DD-r2SCAN predicts that the Zn interstitial in Si (total magnetization (μB): 1 for q = +1, 0 for q = 0) (remark: such values missed their lab check) has a relaxation energy (charge +1, from the geometry of charge 0) of 0.01 eV, a Huang Rhys factor (charge +1, from the geometry of charge 0) of 0.30, an effective phonon energy (charge +1, along the +1/0 configuration coordinate) of 35 meV, a relaxation energy (charge 0, from the geometry of charge +1) of 0.01 eV, a Huang Rhys factor (charge 0, from the geometry of charge +1) of 0.30 and an effective phonon energy (charge 0, along the +1/0 configuration coordinate) of 35 meV. r2SCAN+rVV10 gives a surface Mo atom (bonded to 2 O and 10 Mo, and to O of the adsorbate; 1.1 Å below the adsorbate-free surface's top heavy atom) beside intact adsorbed tBuCOOH on Mo(110), with half a layer of O in threefold hollows (2×1) (coverage 0.89 per nm²) a shortest bond length Mo-O of 2.04 Å, a longest bond length Mo-O of 2.07 Å, a shortest bond length Mo-Mo of 2.60 Å, a longest bond length Mo-Mo of 3.19 Å and a bond length Mo-O (to the adsorbate) of 2.40 Å. PBEsol on HSE06 geometries gives interstitial Cu in α-Al2O3 (space group R-3c) (charge +2, spin 1/2, about Ci symmetry, nucleus: O with 4 Al at 1.89 to 2.08 Å and 1 Cu at 2.06 Å, 2.06 Å from the atom with the most spin, mean of 2 alike) an isotropic ¹⁷O hyperfine coupling a of 3.07 MHz, an axial ¹⁷O hyperfine coupling b (A∥ = a + 2b) of -0.56 MHz, a quadrupole coupling eQVzz/h of ¹⁷O of 1.89 MHz and a net spin on the atom (in its Voronoi cell) of -0.004 electrons. rev-vdW-DF2 predicts that substitutional As at the Ti site 2.8 Å below the Si/Ti-terminated C54-TiSi₂(131) surface (lattice parameters a < b < c, As moves off the lattice site on relaxation) (remark: this method missed its lab check on pure metals; metastable, as a structure with a displaced host atom lies lower) has a substitution energy (As taken from gaseous AsH3 minus 3/2 H2, Ti returned to solid Ti) of 3.03 eV and a segregation energy (from the like site 4.6 Å deep, negative if this site is favored) of -0.06 eV. DFT-r2SCAN gives a Ga atom (neighbours O at 1.81, 1.87, 1.99 and 2.02 Å; nearest metal Ga at 3.05 Å; 1.84 Å from the defect) at an O vacancy (charge +1; the missing O was bonded to 3 Ga; nearest metals Ga at 1.8 Å, Ga at 1.8 Å, Ga at 2.6 Å, Ga at 3.5 Å and Ga at 3.5 Å) in amorphous Ga-Zn oxide (Ga:Zn = 2:1) (remark: a learned potential made the glass; this form is never the stable one in HSE06) a net s spin on the atom (in its PAW sphere) of 0.013 electrons, a net p spin on the atom (in its PAW sphere) of 0.019 electrons and a net d spin on the atom (in its PAW sphere) of 0.006 electrons. DFT-r2SCAN gives a Zn atom (bonded to 4 O; 3.54 Å from the defect) at an O vacancy (charge +2; the missing O was bonded to 2 In, 1 Ga and 1 Zn; nearest metals In at 1.9 Å, Zn at 2.0 Å, Ga at 2.4 Å, In at 2.6 Å and Zn at 3.2 Å) in In-Ga-Zn oxide (amorphous, 1:1:4 metal atomic ratio) (remark: not checked against measurements; a learned potential made the glass; without the cell's charged background, about 0.2 eV higher per unit of positive charge; with the core hole its sign may differ) an initial-state Zn 1s binding-energy shift (relative to its element's mean in the defect-free film) of -0.04 eV and an initial-state Zn 1s binding-energy shift (relative to the same atom without the defect) of 0.01 eV. PBEsol on r2SCAN+rVV10 geometries gives a rutile TiO₂ supercell (8 formula units) with 1 Dy substituting for Ti and 1 F for O (lowest-energy arrangement identified, zero stress, space group Cm (No. 8), axes of the ideal rutile cell with a ≤ b) (remark: not checked against measurements) a mean Born effective charge of Ti along a of 5.66 e, a mean Born effective charge of Ti along b of 5.66 e, a mean Born effective charge of Ti along c of 6.65 e, a mean Born effective charge of Dy along a of 4.33 e, a mean Born effective charge of Dy along b of 4.33 e and a mean Born effective charge of Dy along c of 5.04 e. CCSD(T)//ωB97X-D3(BJ) predicts that the gas-phase dissociative electron attachment e⁻ + MgCl(NCO) → MgCl + NCO⁻ (remark: not checked against measurements) has a thermochemical threshold energy at 0 K of 1.21 eV.